Computed values

Formula & Case & Method & Remark & Result \\
\hline
reaction of H$_{3}$PO$_{4}$ with In(OH)$_{2}$(H$_{2}$O)–OIn(OH)$_{2}$(H$_{2}$O) (model compound for In$_{2}$O$_{3}$) that cleaves the In–O linkage in aqueous solution & 3 further explicit waters, etchant at 1 mol/L, a path on which the metal first binds the new group & PBE0-D3(BJ)/SMD//B3LYP-D4 & this method missed its lab check; includes the metal's uptake of water; the metal may hold too few waters; forms with a further bridge, which can be much lower, were left out & Gibbs energy of the reactant complex relative to the separated reactants (25 °C) -87.5 kJ/mol; Gibbs energy of the first transition state relative to the separated reactants (In-O forms, 25 °C) -73.4 kJ/mol; Gibbs energy of the first intermediate relative to the separated reactants (with the bond whole and a new group other than water on the metal, 25 °C) -115.3 kJ/mol; Gibbs energy of the second transition state relative to the separated reactants (In-O forms and H transfer, 25 °C) -92.6 kJ/mol; Gibbs energy of the second intermediate relative to the separated reactants (with the bond whole and a new group other than water on the metal, 25 °C) -102.3 kJ/mol; Gibbs energy of the third transition state relative to the separated reactants (In-O breaks, 25 °C) -68.9 kJ/mol \\
indium zinc oxide (amorphous, 1 In per 5 Zn) & In atom (bonded to 5 O; to 4 O without the defect; 2.88 Å from the defect) at interstitial H (charge +1; as a hydroxyl; nearest metals Zn at 2.4 Å, Zn at 2.4 Å, Zn at 2.5 Å, In at 2.7 Å and Zn at 2.7 Å) & DFT-r2SCAN & not checked against measurements; a learned potential made the glass; without the cell's charged background, about 0.2 eV higher per unit of positive charge; with the core hole its sign may differ & initial-state In 1s binding-energy shift (relative to its element's mean in the defect-free film) 0.30 eV; initial-state In 1s binding-energy shift (relative to the same atom without the defect) -0.03 eV \\
sinoite (Si$_{2}$N$_{2}$O) & B-for-Si substitution neighboring a P-for-Si substitution (BSi–PSi), in its lowest form at each charge & DFT-HSE06 & not checked against measurements & relaxation volume (charge +1, Fermi level at the valence band top) -17.0 Å³; relaxation volume (charge +1, Fermi level at the conduction band bottom) -7.8 Å³ \\
α-cristobalite SiO$_{2}$(101) surface with 4.9 single silanol groups/nm² & reaction Ga-O-H* + GaMe3 → Ga-O-GaMe2* + CH4 (next cycle's ligand exchange; following O-H* + GaMe3 → O-GaMe2* + CH4 and then O-GaMe2* + H2O → O-GaMe(OH)* + CH4 and then O-GaMe(OH)* + H2O → O-Ga(OH)2* + CH4; the grafted Ga is bonded to one O and one OH of the surface), 1.63 nm² cell & r²SCAN+rVV10 & the starting surface has a lower form & calculated gap of the thin slab with its surface states (before the step) 6.05 eV; calculated gap of the thin slab with its surface states (at the transition state) 4.73 eV \\